DFT results

Formula & Space group & System & Theory & Remark & Result \\
\hline
Hf2SnS5Se & - & Zr atom occupying a Hf lattice site (next to 6 S) in a sheet, 1 in every 6 substituted & HSE06 & - & IP 6.9 eV \\
wurtzite ZnO & - & Cr atom occupying a Zn lattice site, 1 in every 24 substituted & r2SCAN+rVV10 & doubtful: the moment doesn't fit the electron count, so bands are partly filled on this k-mesh & net magnetic moment of the simulation cell (spin only) 3.599 μB; max. atomic spin moment ms 2.907 μB \\
Co3Cu3Te8 & R-3m & neutral Cu-on-Te antisite defect (next to 2 Co and 2 Cu), 28-atom cell, chemical potentials of the pure elements & r2SCAN & - & formation energy 2.2 eV \\
Ba2Ag3GaAl4 & C222 & La atom occupying a Ba lattice site, 1 in every 6 substituted & r2SCAN & - & average DOS within approximately ±0.4 eV of the Fermi level 0.511 states/eV per atom \\
YNi2Cu (11-20) surface & R-3m & t_film = 8.1 Å & SOGGA & doubtful: it includes the strain energy of another functional's geometry & surface energy γ 1.9 J/m² \\
KH3Cu2Se2O10 & C2/m & neutral Cu vacancy, 36-atom cell & PBEsol & - & net magnetic moment of the simulation cell (spin only) 1 μB; max. atomic spin moment ms 0.566 μB \\
SrInP & P4/nmm & (100) surface, 4.3 Å film & PBEsol & - & IP 3.5 eV \\
BiSO & I4/mmm & neutral Bi vacancy defect, 30-atom cell, chemical potentials of the pure elements & LDA & doubtful: it includes the strain energy of another functional's geometry & formation energy 4.2 eV \\
Ti3TaMo8 (0 0 1) surface & Immm & t_film = 4.8 Å & r2SCAN & - & workfunction 3.8 eV \\
Mg2In9Bi & P4/mmm & - & r2SCAN & - & average DOS within approximately ±0.4 eV of the Fermi level 0.417 states/eV per atom \\
TiNb2Ga2 & - & thin (100)-oriented layer, thickness: approx. 14 Å, indexing: ordered cell, substitution: In for outermost Ga & PBEsol & - & average DOS within approximately ±0.2 eV of the Fermi level 0.942 states/eV per atom; degree of spin polarisation around EF -8.97 %; max. atomic spin moment ms 0.280 μB \\
Hf2W2C3 & P-1 & - & r2SCAN & - & a-axis lattice constant 3.168 angstrom; unit-cell parameter b 5.416 angstrom; c-axis lattice parameter 5.581 angstrom; density ρ 14.28 g/cm^3; mean nearest-neighbour (NN) spacing 2.141 angstrom; mean interatomic distance between tungsten and its 4 nearest neighbouring atoms 2.129 angstrom \\
ZrCr2Al4 (1 0 1) surface & I4/mmm & t_film = 7.9 Å & LDA & - & average DOS within approximately ±0.2 eV of the Fermi level 0.674 states/eV per atom \\
MoCo3Al2 & P4/mmm & (101) surface, 10.5 Å film & LDA & doubtful: it includes the strain energy of another functional's geometry & surface energy γ 3.2 J/m² \\
CuHf2Bi3 & P-4m2 & - & optB88-vdW & - & average DOS within approximately ±0.4 eV of the Fermi level 0.570 states/eV per atom \\
Ca2Ag4Al5 & Fmmm & Sn substituting for Al (site 3 of 3), 1 in 15 & BLYP & doubtful: it includes the strain energy of another functional's geometry & substitutional energy 0.7 eV \\